CaMgPd (Pnma) / DFT (PBEsol) / phonon-limited resistivity at 300 K along the best direction, with spin-orbit coupling: 8.17 μΩ cm / ratio of the highest to the lowest resistivity by direction, with spin-orbit coupling: 1.39 / phonon-limited resistivity at 77 K by Ziman's formula, with spin-orbit coupling: 1.58 μΩ cm / rise of the phonon-limited resistivity with temperature at 300 K, with spin-orbit coupling: 0.360 % per K / Drude lifetime of the electrons at 300 K, with spin-orbit coupling: 26.9 fs / plasma energy in PBEsol, with spin-orbit coupling: 4.40 eV
PaCu2In (Fm-3m) / DFT (PBEsol) / phonon-limited resistivity at 300 K along the best direction, with spin-orbit coupling: 19.45 μΩ cm / ratio of the highest to the lowest resistivity by direction, with spin-orbit coupling: 1.00 / phonon-limited resistivity at 77 K by Ziman's formula, with spin-orbit coupling: 3.98 μΩ cm / rise of the phonon-limited resistivity with temperature at 300 K, with spin-orbit coupling: 0.345 % per K / Drude lifetime of the electrons at 300 K, with spin-orbit coupling: 18.6 fs / plasma energy in PBEsol, with spin-orbit coupling: 3.68 eV